DFT-r2SCAN gives Ti incorporated on the Mo sublattice paired with O incorporated on the S sublattice in 2H-moly disulfide (2H polytype, at the measured lattice, charge 0) (remark: such values missed their lab check, which had only other elements) a S 2p binding-energy shift from the defect-free crystal in the initial-state approximation (average of 2 atoms 4.0 Å from the defect center) of -0.12 eV and a defect-induced change in the 3d binding energy of one molybdenum atom 4.1 Å from the center of the defect (initial-state model, relative to the perfect crystal) of -0.12 eV.